Computed values

| crystal | space group | theory | imaginary part of the interband dielectric function at 0.5 eV | imaginary part of the interband dielectric function at 0.75 eV | imaginary part of the interband dielectric function at 1 eV | imaginary part of the interband dielectric function at 1.25 eV | imaginary part of the interband dielectric function at 1.5 eV | imaginary part of the interband dielectric function at 2 eV |
|---|---|---|---|---|---|---|---|---|
| MgIr3P2 | C2/m | r2SCAN | 33 | 24 | 16 | 20 | 19 | 19 |